Calculations on ordered PtS₁.₅Te₀.₂₅Se₀.₂₅ (Cm) with r2SCAN+D3(BJ) yield an enthalpy of mixing ΔH_mix from the Pm end members Pt₂S₃Se and Pt₂S₃Te of 1.124 meV atom⁻¹.